MACE-MPA-0 (machine-learned potential) gives Ti5Ta4Co (space group P4/mmm, no. 123) a mean atomic volume of 17 Å³ per atom. PET-OMat-S (machine-learned potential) gives Fe2CoNiB4 (space group Cm) a mean atomic volume of 8 Å³ per atom.